DFT-r2SCAN predicts that Ca3GaAs3 (space group Pnma) (at 600 K) has a frequency below which heat is carried in 100 nm grains (50%) of 56 cm-1 and a frequency below which heat is carried in 100 nm grains (90%) of 131 cm-1.
r2SCAN+SOC gives electrons in MgPt(BO3)2 (space group R-3) a highest power factor over relaxation time (300 K) of 26 ×10¹⁰ W/(m K² s), a highest power factor over relaxation time (600 K) of 27 ×10¹⁰ W/(m K² s) and a highest power factor over relaxation time (900 K) of 24 ×10¹⁰ W/(m K² s).
DFT-r2SCAN gives GaTi5Sb2 (space group No. 140) a rms displacement along one axis at 298 K (Ti) of 0.074 Å, a rms displacement along one axis at 298 K (Ga) of 0.072 Å and a rms displacement along one axis at 298 K (Sb) of 0.072 Å.
DFT-r2SCAN gives orthorhombic strontium zirconium oxide (space group No. 62) (at 300 kelvin) a median free path (heat carriers) of 21 nm, a median speed (heat carriers) of 3.2 km/s and a median lifetime (heat carriers) of 6.1 ps.